DFT results

Compound, Symmetry, System, Theory, WF [eV]
GdNi2Sn2, P4/nmm, (102)-oriented surface, DFT (r2SCAN), 4.16
ThPb, I41/amd, (116) surface, DFT (r2SCAN), 3.39
FeCo6In3, P2_1/m, (100)-oriented surface, DFT (r2SCAN), 3.98
Fe5Co4Ge, C2/m, (20-1)-oriented surface, DFT (r2SCAN), 4.35
MgNiIr, Imma, (121)-oriented surface, DFT (r2SCAN), 4.39
Ca2Ni3Si2, Pmma, "(101) surface, no spin", DFT (r2SCAN), 3.09
Sc2Pt3Si5, Cmc2_1, (010)-oriented surface, DFT (r2SCAN), 4.37
FePt5, Cmmm, (151)-oriented surface, DFT (r2SCAN), 5.28
Cu4Al, P2_13, (210)-oriented surface, DFT (r2SCAN), 4.53
Ti4N5, I4/m, (001)-oriented surface, r2SCAN+rVV10, 3.90
W5Si3, I4/mcm, (110) surface, DFT (r2SCAN), 4.80
Zr2IrAl3, R-3m, (01-15)-oriented surface, DFT (r2SCAN), 3.98
ThB12, Fm-3m, (211)-oriented surface, DFT (r2SCAN), 4.45
Rh10GeAs4, R-3m, (0001) surface, DFT (r2SCAN), 4.64
Mg6Cu2In, Immm, (011)-oriented surface, DFT (r2SCAN), 4.00
NbRuP, Pnma, (013)-oriented surface, DFT (r2SCAN), 4.15
Sc3ZnN, Pm-3m, (110)-oriented surface, DFT (r2SCAN), 2.64
Mn2In2Ge, P-3m1, (11-2)-oriented surface, DFT (r2SCAN), 4.24
SrRu2Sb2, I4/mmm, (001)-oriented surface, DFT-PBEsol, 2.22
LaPd2Ga, Pnma, (101)-oriented surface, DFT-PBEsol, 2.84
Ni6SnSi, P4/mmm, (111)-oriented surface, DFT (r2SCAN), 4.57
ScZrN2, P6_3/mmc, (10-11)-oriented surface, DFT (r2SCAN), 3.20
Mn3Co2, R-3m, (01-18) surface, DFT (r2SCAN), 4.25
Ba3MgTl, Cmcm, (010) surface, r2SCAN+rVV10, 2.42